Computed values

Q: What does DFT-r2SCAN give for the (103) surface of MgAl4SiAs6 [P-421m]?
A: The ionization potential is 5.37 eV.

Q: What does r2SCAN+U ΔSCF, scaled to measurement give for Sc₃Gd₂Rb₅O₁₀ [C2/m]?
A: The estimated lowest 4f→5d absorption energy of Ce³⁺ is 1.95 eV.

Q: What does r2SCANh give for a neutral V_O center in monoclinic Al₂SrO₄ (O-rich)?
A: The ΔEf is 6.54 eV.

Task: estimate the the study of a defect (r2SCAN, against HSE06's band edges) result for a Cd_In center in InTlO₂ [R-3m].
Answer: defect formation energy for a midgap Fermi level, minimized over the allowed atomic chemical potentials 0.66 eV

Q: What does r2SCAN+rVV10 give for ZnInBr3 [Pnma]?
A: The cell volume per atom is 27.0 Å3/atom.

Task: estimate the r2SCAN+rVV10 result for Cs2Sc3MgIr8Al2Ge2 [I4/mmm].
Answer: E_form -0.67 eV per atom

Task: estimate the DFT-r2SCAN result for a dilute Cu solute in TaTi₂B₆ [P6/mmm].
Answer: solution energy of Cu relative to its pure element 1.29 eV, Cu solution enthalpy at saturation 1.29 eV, ΔV_rel(Cu) -1.5 Å3 and solution enthalpy difference (at saturation minus from the element) 0.00 eV

Q: What does DFT-r2SCAN give for Ga₄Co₅Te₂ [R-3m]?
A: The max. atomic moment is 0.97 μ_B, the saturation magnetic polarisation Js is 0.00 T, the unsigned degree of spin polarisation at EF is 0.00 % and the energy of the lowest non-ferromagnetic order relative to the ferromagnetic state is -13.3 meV per magnetic atom.

Task: estimate the DFT-r2SCAN result for LiSiB [P-6m2].
Answer: bulk elastic modulus 115 GPa

Q: What does r2SCAN+U give for Co2O3 [Fddd]?
A: The net spin moment is 0.00 Bohr magnetons per atom.

Task: estimate the r2SCAN+rVV10 result for HgMg₂Te₃ [Cc].
Answer: bulk elastic modulus 40 GPa

Q: What does DFT-r2SCAN give for WFe₂MgSr₆O₁₄ [P4/n]?
A: The ρ is 5.78 g/cm3, the decomposition energy (negative if stable) is 22 meV per atom, the atomization energy per atom is 5.61 eV per atom and the density of states at the Fermi energy is 0.07 per eV per atom.

Task: estimate the DFT-r2SCAN result for a (0001)-oriented Ba₃Ge₂Te₆ surface [R-3c].
Answer: E_surf 0.24 J/m²

Task: estimate the DFT-r2SCAN result for Sr10Ni5O19 [C2/m].
Answer: net spin moment 0.00 Bohr magnetons per atom

Task: estimate the HSE06 (on a learned potential's structures, which DFT didn't relax again where its forces were small, with any size correction from that potential's own relaxations, and in HSE06's lattice) result for WMnYKO₆ [P2₁] (remark: here with no correction for the supercell's size).
Answer: V_O hopping barrier E_mig for the easiest percolating pathway at the HSE06 level 0.98 eV

Q: What does DFT-r2SCAN give for Pd3PbSn5 [P4/nmm]?
A: The ρ is 8.86 g/cm3, the decomposition energy (negative if stable) is 22 meV per atom and the density of states at the Fermi energy is 0.45 per eV per atom.

Q: What does DFT-r2SCAN give for a (10-10)-oriented AlNbCo₂ surface [P6₃/mmc]?
A: The E_surf is 2.71 J/m².

Q: What does DFT-HSE06 give for SnBa₂S₄ [Pnma]?
A: The calculated Eg (direct) is 3.17 eV and the calculated fundamental gap including spin–orbit effects is 3.17 eV.

Q: What does DFT-r2SCAN give for OsAs₂Se [P1]?
A: The bulk elastic modulus is 130 GPa.

Task: estimate the optB86b-vdW result for SnO [Cmcm].
Answer: net spin moment 0.00 Bohr magnetons per atom

Q: What does DFT-r2SCAN give for zircon-type YAsO₄ [I4₁/amd]?
A: The shear modulus of elasticity is 60 GPa and the modulus of elasticity is 156 GPa.

Q: What does an optimally tuned hybrid (PBE-based, with a spin-orbit correction) give for CuMgSiPN4 [I-4]?
A: The calculated lowest direct band gap minus fundamental band gap from the optimally tuned hybrid is 0.93 eV.

Task: estimate the r2SCAN+U ΔSCF, scaled to measurement result for Gd₃GeO₅N [Cmc2₁].
Answer: estimated lowest 4f→5d absorption energy of Ce³⁺ 2.64 eV

Task: estimate the DFT-r2SCAN result for Nb₇SeS [C2/m].
Answer: shear modulus of elasticity 39 GPa and modulus of elasticity 105 GPa